Calculated properties

1. amorphous InGaZnO<sub>4</sub> with a low mass density of 5.24 g cm⁻³, O atom (bonded to 2 Ga and 1 Zn; to 2 Ga and 2 Zn without the defect; 2.93 Å from the defect) at interstitial H (charge +1; as a hydroxyl; nearest metals Zn at 2.6 Å, Zn at 2.6 Å, In at 2.8 Å, In at 2.9 Å and Ga at 3.2 Å): HSE06 on r²SCAN geometries (remark: such values missed their lab check; a learned potential made the glass) ¹⁷O quadrupole coupling C_Q (eQV_zz/h) 5.98 MHz
2. amorphous-phase Ga<sub>2</sub>O<sub>3</sub>, O atom (bonded to 3 Ga at 1.82 to 2.20 Å), no defects, quench #4: LAK on r²SCAN geometries (remark: such values missed their lab check; a learned potential made the glass) ¹⁷O quadrupole coupling C_Q (eQV_zz/h) 5.35 MHz
3. amorphous multicomponent oxide with In, Ga and Zn cations in a mole ratio of 2:3:1, O atom (bonded to 1 In and 2 Ga at 1.81 to 2.12 Å), no defects, quench #1: r2SCAN (remark: such values missed their lab check; a learned potential made the glass) ¹⁷O quadrupole coupling C_Q (eQV_zz/h) 5.00 MHz, quadrupolar asymmetry parameter η<sub>Q</sub> 0.55
4. amorphous multicomponent oxide with In, Ga and Zn cations in a mole ratio of 4:1:1, O atom (bonded to 2 In, 1 Ga and 1 Zn; 2.79 Å from the defect) at an O vacancy (charge 0; the missing O was bonded to 3 In and 1 Ga; nearest metals Ga at 1.5 Å, In at 1.8 Å, In at 2.3 Å, In at 2.8 Å and In at 3.8 Å): HSE06 on r²SCAN geometries (remark: such values missed their lab check; a learned potential made the glass; the sign means little, as η is near 1) ¹⁷O quadrupole coupling C_Q (eQV_zz/h) 2.44 MHz
5. amorphous In-Ga-Zn oxide (In:Ga:Zn = 2:1:1), O atom (bonded to 2 In, 1 Ga and 1 Zn at 1.88 to 2.60 Å), defect-free, quenched sample 7: HSE06 on r²SCAN geometries (remark: such values missed their lab check; a learned potential made the glass; the sign means little, as η is near 1) ¹⁷O quadrupole coupling C_Q (eQV_zz/h) 2.65 MHz
6. amorphous oxide of Ga and Zn in the atomic ratio 5:1, O atom (bonded to 2 Ga and 1 Zn; 2.97 Å from the defect) at interstitial H (charge +1; as a hydroxyl; nearest metals Ga at 2.5 Å, Ga at 2.5 Å, Zn at 2.6 Å, Zn at 2.9 Å and Ga at 3.1 Å): LAK on r²SCAN geometries (remark: such values missed their lab check; a learned potential made the glass) ¹⁷O quadrupole coupling C_Q (eQV_zz/h) 4.26 MHz
7. amorphous In-Ga-Zn oxide (In:Ga:Zn = 1:3:6), O atom (of a hydroxyl; neighbours Zn at 1.97 Å (which has 4 O), In at 2.15 Å (5 O); H at 0.970 Å; 0.97 Å from the defect) at interstitial H (charge +1; as a hydroxyl; nearest metals Zn at 2.5 Å, In at 2.5 Å, Zn at 2.8 Å, In at 2.8 Å and Zn at 2.8 Å): r2SCAN (remark: such values missed their lab check; a learned potential made the glass; the sign means little, as η is near 1) ¹⁷O quadrupole coupling C_Q (eQV_zz/h) -7.19 MHz, quadrupolar asymmetry parameter η<sub>Q</sub> 0.88
8. amorphous oxide of In and Zn in the atomic ratio 1:1, O atom (bonded to 3 In and 1 Zn; 3.78 Å from the defect) at an O vacancy (charge 0; the missing O was bonded to 3 In; nearest metals In at 1.8 Å, In at 1.9 Å, In at 2.7 Å, Zn at 3.0 Å and Zn at 3.3 Å): r2SCAN (remark: such values missed their lab check; a learned potential made the glass) ¹⁷O quadrupole coupling C_Q (eQV_zz/h) -2.52 MHz, quadrupolar asymmetry parameter η<sub>Q</sub> 0.77
9. amorphous In-Ga-Zn oxide (In:Ga:Zn = 4:2:3), O atom (bonded to 2 In and 2 Zn at 1.92 to 2.53 Å), defect-free, quenched sample 4: r²SCAN with semicore states (remark: such values missed their lab check; a learned potential made the glass) ¹⁷O quadrupole coupling C_Q (eQV_zz/h) 3.45 MHz
10. amorphous oxide of In and Ga in the atomic ratio 3:1, O atom (bonded to 2 In and 1 Ga; 3.11 Å from the defect) at an O vacancy (charge +2; the missing O was bonded to 2 In and 1 Ga; nearest metals In at 2.4 Å, In at 2.5 Å, Ga at 3.0 Å, In at 3.2 Å and Ga at 3.4 Å): LAK on r²SCAN geometries (remark: such values missed their lab check; a learned potential made the glass) ¹⁷O quadrupole coupling C_Q (eQV_zz/h) 3.71 MHz
11. amorphous oxide of In and Ga in the atomic ratio 1:2, O atom (bonded to 3 Ga; 3.77 Å from the defect) at interstitial H (charge -1; as H on metal; nearest metals In at 1.9 Å, In at 1.9 Å, Ga at 2.7 Å, Ga at 2.8 Å and Ga at 3.3 Å): HSE06 on r²SCAN geometries (remark: such values missed their lab check; a learned potential made the glass; usually not the lowest form at this charge) ¹⁷O quadrupole coupling C_Q (eQV_zz/h) 4.98 MHz
12. amorphous oxide of In and Zn in the atomic ratio 1:2, O atom (bonded to 3 In and 1 Zn at 2.11 to 2.18 Å), no defects, quench #1: r²SCAN with semicore states (remark: such values missed their lab check; a learned potential made the glass; the sign means little, as η is near 1) ¹⁷O quadrupole coupling C_Q (eQV_zz/h) 2.15 MHz
13. amorphous multicomponent oxide with In, Ga and Zn cations in a mole ratio of 3:1:2, O atom (bonded to 2 In and 1 Ga at 1.86 to 2.14 Å), no defects, quench #5: r2SCAN (remark: such values missed their lab check; a learned potential made the glass) ¹⁷O quadrupole coupling C_Q (eQV_zz/h) 5.63 MHz, quadrupolar asymmetry parameter η<sub>Q</sub> 0.51
14. amorphous In-Ga-Zn oxide (In:Ga:Zn = 5:1:6), O atom (bonded to 1 In and 3 Zn; 3.05 Å from the defect) at interstitial H (charge +1; as a hydroxyl; nearest metals Zn at 2.4 Å, Zn at 2.6 Å, In at 2.7 Å, In at 2.9 Å and Zn at 3.0 Å): r2SCAN (remark: such values missed their lab check; a learned potential made the glass; the sign means little, as η is near 1) ¹⁷O quadrupole coupling C_Q (eQV_zz/h) -1.48 MHz, quadrupolar asymmetry parameter η<sub>Q</sub> 0.94
15. amorphous In-Ga-Zn oxide (In:Ga:Zn = 1:1:2), O atom (bonded to 1 In and 2 Zn; 2.99 Å from the defect) at interstitial H (charge +1; as a hydroxyl; nearest metals Zn at 2.2 Å, Zn at 2.5 Å, In at 2.6 Å, In at 2.8 Å and In at 2.8 Å): r2SCAN (remark: such values missed their lab check; a learned potential made the glass) ¹⁷O quadrupole coupling C_Q (eQV_zz/h) 6.03 MHz, quadrupolar asymmetry parameter η<sub>Q</sub> 0.46